Calculated properties

rhombohedral Ge2Bi2Te5 [R3m, no. 160], -1.5% uniaxial strain along [1-100] by DFT-LDA (remark: doubtful: the gap is so narrow that the bands may be crossed or inverted) → computed band gap 0.0 eV
monoclinic CuGaW2O8 [P2, no. 3], +2.25% shear strain between [001] and [010] by GW (G0W0@PBE) → computed band gap 0.9 eV
SnPtS4, sheet, on the lattice of SnPtSe4 by r²SCAN → computed band gap 1.6 eV
trigonal Mo4S5SeTe2 [P3m1, no. 156], -4.5% biaxial strain in the (0001) plane, other dimensions held by rev-vdW-DF2 → computed band gap 0.0 eV